| compound | space group | case | functional | cell volume per atom [Å³/atom] |
|---|---|---|---|---|
| Co3 Fe4 Pt2 | Imm2 | - | EAM (force field) | 11.7 |
| Co1 Fe1 Ni4 | P2_1/m | - | PET-OMat-S (machine-learned potential) | 10.9 |
| Al3 Ba2 In5 | P-4m2 | at 1.5 GPa | DFT (PBEsol) | 25.8 |
| Ni9 Sc1 Y2 | R-3m | at 4.5 GPa | MACE-MPA-0 (machine-learned potential) | 13.7 |